Computed values

DFT-PBEsol gives monoclinic Zr2CoPdSi2 (C2/m) a bulk modulus B of 182 GPa.

PET-OMat-S (machine-learned potential) gives trigonal CsHgSbCl6 (P312) a heat of formation of -1.2 eV/atom.

DFT-r2SCAN gives stannite copper zinc silicon sulfide a strong-absorption onset (α = 10 μm⁻¹) of 2.967 eV, an optical reflectivity at a wavelength of 589 nm of 23.70 %, a refractive index at a wavelength of 589 nm of 2.895, an extinction coefficient κ (λ = 589 nm) of 0.070, a refractive index at a wavelength of 193 nm of 2.411 and an extinction coefficient κ (λ = 193 nm) of 1.476.

HISS+SOC predicts that triclinic C16H12N2O8PtS4 (P-1) (at 6 gigapascals) has a calculated bandgap of 2.1 eV.

DFT-PBEsol gives trigonal AgAuNiSn (P3m1) a bulk modulus B of 115 GPa.

DFT-HSE06 predicts that BaYb2NiO5 (Immm) (+0.75% uniaxial strain along [001]) (remark: 4f levels left out) has a calculated bandgap of 3.4 eV.

DFT-HSE06 predicts that orthorhombic Cu2TiSe2Te (Imm2) (biaxially strained by +1.5% in the (001) plane) has a calculated minimum direct energy gap of 1.484 eV, a total energy per atom referenced to zero strain of 1.606 meV per atom and a direction-averaged in-plane stress σip (positive for tension) of 0.848 GPa.

DFT (LDA) gives orthorhombic YCrFeCoC (Pmmm) (biaxially strained by -3% in the (001) plane) a cell volume per atom of 11 Å^3/atom.

LAK predicts that orthorhombic La2FePdGe4 (Amm2) (without spin polarization) has a DOS within ~0.4 eV of EF of 0.689 states/eV per atom.

DFT-PBEsol predicts that orthorhombic Mg3As2O8 (Cmce) has a calculated minimum direct energy gap of 2.969 eV.

DFT-PBEsol predicts that cubic perovskite LaCuO3 has a heat of formation of -2.1 eV/atom.

DFT-PBEsol predicts that Cd3MgS2Se2 (R-3m) has a mass per unit volume of 5.890 g/cc, a ⟨dNN⟩ of 2.721 angstrom, a lattice parameter a of 3.878 angstrom, a c-axis length of 37.90 angstrom and an average Mg-site bond length (6 nearest neighbors) of 2.726 angstrom.

DFT-r2SCAN gives ZnAlNO (Pmc21) a conduction-band effective mass of 0.27 m_e.

HISS gives Zr4N2O5 (I4cm) (remark: without LO-TO splitting) a maximum zone-center phonon frequency (no LO-TO splitting) of 801 1/cm.

DFT-r2SCAN predicts that tetragonal TaZnAl2 (P4/mmm) has a cell volume per atom of 15 Å^3/atom.

DFT-r2SCAN gives In3AlN2As2 (Cm) a heat of formation of -0.3 eV/atom.